Simulation summary

RPBE on r2SCAN geometries predicts that a single interstitial In atom in a-Pd₈₀Si₂₀ (relaxed from the largest voids, mean over sites) (remark: the same calculation in r2SCAN missed its lab check; a learned potential made the glass; single hops understate the barrier to diffusion) has a minimum single-hop barrier of 0.81 eV.
r2SCAN meta-GGA gives a single interstitial Nb atom in a-WSi₂ (relaxed from the largest voids, mean over sites) (remark: this method missed its lab check; a learned potential made the glass; some hops end in hardly any well; other atoms move most in some hops; single hops understate the barrier to diffusion) a minimum single-hop barrier of 1.52 eV and a dissolution energy at the saddle point of the lowest-barrier hop, relative to bulk Nb of 0.72 eV.
RPBE on r2SCAN geometries gives a single interstitial Li atom in a-Ni₅₀Zr₅₀ (relaxed from the largest voids, mean over sites) (remark: the same calculation in r2SCAN missed its lab check; a learned potential made the glass; some hops end in hardly any well; single hops understate the barrier to diffusion) a minimum single-hop barrier of 0.76 eV.
RPBE on r2SCAN geometries gives a single interstitial Bi atom in a-Ru₃₇Ta₃₇N₂₆ (relaxed from the largest voids, mean over sites) (remark: the same calculation in r2SCAN missed its lab check; a learned potential made the glass; single hops understate the barrier to diffusion) a minimum single-hop barrier of 3.27 eV and a dissolution energy at the saddle point of the lowest-barrier hop, relative to bulk Bi of 5.90 eV.
r2SCAN meta-GGA gives a single interstitial Zn atom in a-Ru₈₀P₂₀ (relaxed from the largest voids, mean over sites) (remark: this method missed its lab check; a learned potential made the glass; some hops end in hardly any well; single hops understate the barrier to diffusion) a minimum single-hop barrier of 1.28 eV.
r2SCAN meta-GGA gives a single interstitial Bi atom in a-Ti₃₅Al₁₅N₅₀ (relaxed from the largest voids, mean over sites) (remark: this method missed its lab check; a learned potential made the glass; a lower path may be missing; the glass settled further at some sites; other atoms move most in some hops; single hops understate the barrier to diffusion) a minimum single-hop barrier of 2.86 eV and a dissolution energy at the saddle point of the lowest-barrier hop, relative to bulk Bi of 4.72 eV.
RPBE on r2SCAN geometries gives a single interstitial Ti atom in a-W₃₉Si₂₃N₃₈ (relaxed from the largest voids, mean over sites) (remark: the same calculation in r2SCAN missed its lab check; a learned potential made the glass; the glass settled further at some sites; single hops understate the barrier to diffusion) a minimum single-hop barrier of 1.66 eV.
RPBE on r2SCAN geometries gives an extra Zn atom in amorphous Ru50Ti50 (relaxed from the largest voids, mean over sites) (remark: the same calculation in r2SCAN missed its lab check; a learned potential made the glass; some hops don't start from their lowest state; single hops understate the barrier to diffusion) a minimum single-hop barrier of 0.93 eV.
r2SCAN meta-GGA predicts that an extra La atom in amorphous Ru50Zr50 (relaxed from the largest voids, mean over sites) (remark: this method missed its lab check; a learned potential made the glass; single hops understate the barrier to diffusion) has a minimum single-hop barrier of 1.34 eV.
PBEsol on r2SCAN geometries predicts that a single interstitial Mg atom in a-Ni₅₀Zr₅₀ (relaxed from the largest voids, mean over sites) (remark: the same calculation in r2SCAN missed its lab check; a learned potential made the glass; single hops understate the barrier to diffusion) has a minimum single-hop barrier of 1.10 eV.
RPBE on r2SCAN geometries predicts that a single interstitial Zr atom in a-Pd₈₀Si₂₀ (relaxed from the largest voids, mean over sites) (remark: the same calculation in r2SCAN missed its lab check; a learned potential made the glass; other atoms move most in some hops; single hops understate the barrier to diffusion) has a minimum single-hop barrier of 0.79 eV.
PBEsol on r2SCAN geometries predicts that a single interstitial Sn atom in a-Ni₅₀Ta₅₀ (relaxed from the largest voids, mean over sites) (remark: the same calculation in r2SCAN missed its lab check; a learned potential made the glass; some hops end in hardly any well; single hops understate the barrier to diffusion) has a minimum single-hop barrier of 1.69 eV.
r2SCAN meta-GGA gives an extra Zn atom in amorphous Cu50Ta50 (relaxed from the largest voids, mean over sites) (remark: this method missed its lab check; a learned potential made the glass; single hops understate the barrier to diffusion) a minimum single-hop barrier of 0.87 eV.
PBEsol on r2SCAN geometries gives a single interstitial K atom in a-Ru₈₀P₂₀ (relaxed from the largest voids, mean over sites) (remark: the same calculation in r2SCAN missed its lab check; a learned potential made the glass; a lower path may be missing; single hops understate the barrier to diffusion) a minimum single-hop barrier of 2.19 eV.
PBEsol on r2SCAN geometries gives an extra Ti atom in amorphous Ta39Al14N47 (relaxed from the largest voids, mean over sites) (remark: the same calculation in r2SCAN missed its lab check; a learned potential made the glass; some hops end in hardly any well; single hops understate the barrier to diffusion) a minimum single-hop barrier of 1.67 eV and a dissolution energy at the saddle point of the lowest-barrier hop, relative to bulk Ti of 1.24 eV.
RPBE on r2SCAN geometries gives a single interstitial P atom in a-WSi₂ (relaxed from the largest voids, mean over sites) (remark: the same calculation in r2SCAN missed its lab check; a learned potential made the glass; single hops understate the barrier to diffusion) a minimum single-hop barrier of 1.03 eV and a dissolution energy at the saddle point of the lowest-barrier hop, relative to bulk P of 1.25 eV.
PBEsol on r2SCAN geometries predicts that a single interstitial Pd atom in a-Ru₄₆W₂₈N₂₆ (relaxed from the largest voids, mean over sites) (remark: the same calculation in r2SCAN missed its lab check; a learned potential made the glass; the glass settled further at some sites; single hops understate the barrier to diffusion) has a minimum single-hop barrier of 1.50 eV and a dissolution energy at the saddle point of the lowest-barrier hop, relative to bulk Pd of 1.89 eV.